Computed values

Task: estimate the r²SCAN result for FrScS2 [I-42d].
Answer: cell volume per atom 34.8 Å³/atom

Q: What does r²SCAN give for rhombohedral LiMgTiOsO6 [R3]?
A: The cell volume per atom is 10.1 Å³/atom.

Task: estimate the GGA-PBE result for LaGe3 [P63/mmc] (no spin).
Answer: cell volume per atom 22.2 Å³/atom

Task: estimate the r2SCAN+U result for CsNiF4 [I41/a].
Answer: cell volume per atom 20.4 Å³/atom

Task: estimate the rev-vdW-DF2 result for orthorhombic BNI [Cmc21].
Answer: cell volume per atom 20.0 Å³/atom

Q: What does r2SCAN+U give for monoclinic NiF3 [C2/c]?
A: The cell volume per atom is 10.7 Å³/atom.

Task: estimate the r²SCAN result for monoclinic K3Eu2TaO6 [C2/m].
Answer: cell volume per atom 16.1 Å³/atom

Q: What does r²SCAN give for tetragonal RuCdSn4 [I4/mcm]?
A: The cell volume per atom is 22.3 Å³/atom.